Simulation summary

- amorphous In-Ga-O with In:Ga = 1:5, Ga atom (bonded to 4 O; 3.39 Å from the defect) at an O vacancy holding one H (charge -1; as H on metal; the missing O was bonded to 1 In and 2 Ga; nearest metals Ga at 1.9 Å, In at 2.0 Å, Ga at 2.4 Å, Ga at 3.4 Å and Ga at 3.6 Å): DFT-r2SCAN (remark: not checked against measurements; a learned potential made the glass; metals trap two of the electrons, and in HSE06 such forms are almost never as stable as charge +1; without the cell's charged background, about 0.2 eV higher per unit of positive charge; with the core hole its sign may differ) initial-state Ga 1s binding-energy shift (relative to its element's mean in the defect-free film) 0.16 eV, initial-state Ga 1s binding-energy shift (relative to the same atom without the defect) 0.08 eV